A sheet of BiAs2SbSe3Te3 was studied in HSE (remark: doubtful), where its conduction band minimum below the vacuum level equals 4.53 eV.

Selenium-site phosphorus (next to 3 Ta) in TaWSe4 (P-6m2) (1 in 16) was studied in TPSS, where its density of states within about 0.4 eV of the Fermi energy equals 0.372 states/eV per atom.

The (1 0 0) surface of GeSi4 (C2/m) (11.3 Å film, hydrogen-capped) was studied in GGA-PBE, where its conduction band minimum below the vacuum level equals 3.65 eV.

Within PBE+D3, a two-dimensional structure of BiSbSeTe2 (R3m) (1 layer) (remark: doubtful) is found to have an ionisation energy of 4.32 eV.